First-principles data

Ag₂GePbTe₄ (No. 40), (001)-plane biaxial strain: -0.8%
functional: optB88-vdW
conduction-band effective mass: 0.67 m₀

PtCu₃Al intermetallic (No. 160)
functional: PET-OMat-S (machine-learned potential)
elastic stiffness c44: 48.66 GPa
Poisson's ratio (Voigt–Reuss–Hill average): 0.331
longitudinal sound velocity v_l (polycrystalline): 4.700 km/s
isotropic aggregate V_S: 2.362 km/s
θ_D from the mean sound velocity: 332.4 K